First-principles data

tetragonal Li2CdTiO4 (P4122, tetragonal) by DFT (r2SCAN) => energy of formation -2.40 eV per atom
rhombohedral Mn2TaSe6 (R-3, rhombohedral) by r²SCAN+rVV10 => energy of formation -0.74 eV per atom
tetragonal RbLaMo2O8 (P4/nnc, tetragonal) by hybrid DFT (HSE06) => energy of formation -2.46 eV per atom
orthorhombic LiSr12Cu11Sc12Se36 (Imm2, orthorhombic) by DFT (r2SCAN) => energy of formation -1.72 eV per atom
monoclinic Hf5C4O (C2/m, monoclinic) by DFT (r2SCAN) => energy of formation -1.47 eV per atom
tetragonal Ti2In3 (P4/m, tetragonal) by DFT-PBEsol => energy of formation -0.17 eV per atom
orthorhombic HfRuSi (Ima2, orthorhombic) by DFT (r2SCAN) => energy of formation -0.99 eV per atom
cubic Y4As3 (I-43d, cubic) by revTPSS => energy of formation -1.41 eV per atom
monoclinic GeS2 (P21/c, monoclinic) by HSE06+D3 => energy of formation -0.39 eV per atom [experiment: GeS2 (phase not stated): formation enthalpy = -125.4 kJ/mol (298 K)]
AlAs by DFT (r2SCAN) => energy of formation -0.63 eV per atom [experiment: formation enthalpy = -27.8 kcal/mol (298 K)]
orthorhombic MgAl2O4 (Imma, orthorhombic) by DFT (r2SCAN) => energy of formation -3.20 eV per atom [experiment: MgAl2O4 (spinel, Fd-3m): formation enthalpy = -2310.4 kJ/mol (298 K)]
trigonal Bi4GeSe7 (P-3m1, trigonal) by r²SCAN+rVV10 => energy of formation -0.39 eV per atom
monoclinic BaTeO3 (P21/m, monoclinic) by HSE06+D3 => energy of formation -2.04 eV per atom
NaNdTiO4 (P-421m) by DFT (r2SCAN) => energy of formation -3.22 eV per atom
Ca7Sn16TaO32 (P1) by r²SCANh => energy of formation -2.01 eV per atom
Tb4SiSe3 (I4/mmm) by DFT (r2SCAN) => energy of formation -1.86 eV per atom
Ag24IrP7Te32 (P1) by r²SCAN+rVV10 => energy of formation 0.04 eV per atom
orthorhombic NbW5 (Cmmm, orthorhombic) by revTPSS => energy of formation -0.05 eV per atom
Ca8In16O31Se (R3m) by r²SCANh => energy of formation -2.20 eV per atom
hexagonal Hf3Nb2Ga3 (P63/mcm, hexagonal) by DFT (r2SCAN) => energy of formation -0.54 eV per atom
tetragonal LaIr2In7 (I4/mmm, tetragonal) by DFT (r2SCAN) => energy of formation -0.43 eV per atom
rhombohedral ScSbS3 (R-3m, rhombohedral) by r²SCAN+D4 => energy of formation -1.18 eV per atom
UAl5 (Cmmm) by DFT (r2SCAN) => energy of formation -0.12 eV per atom
Ba4Dy2Cu6NiO15 (Cmmm) by DFT (r2SCAN) => energy of formation -2.00 eV per atom
CrVO4-type InPO4 by HSEsol => energy of formation -2.21 eV per atom
Cd7P10 (Fdd2) by DFT (r2SCAN) => energy of formation -0.17 eV per atom
Sc5As3 (Pnma) by DFT (r2SCAN) => energy of formation -1.24 eV per atom
Mg3MoO6 (R-3) by r²SCAN+rVV10 => energy of formation -2.69 eV per atom
monoclinic TaMo5 (C2/m, monoclinic) by DFT-PBEsol => energy of formation -0.09 eV per atom
rhombohedral Sr7MgZr8(BO3)16 (R-3, rhombohedral), treated as non-magnetic by r²SCAN0 => energy of formation -3.20 eV per atom
monoclinic InNb3O9 (P21, monoclinic) by DFT (r2SCAN) => energy of formation -2.63 eV per atom
trigonal Ti20Ta4C12N (P-3m1, trigonal) by DFT (r2SCAN) => energy of formation -0.81 eV per atom